Computed values

When VMo2C2 in C2/m is calculated with r2SCAN, the modulus of rigidity (G) is 156 GPa and the elastic modulus is 396 GPa. When B4 Co2 Ti3 V1 in Cmmm is calculated with r2SCAN, the modulus of rigidity (G) is 173 GPa and the elastic modulus is 411 GPa.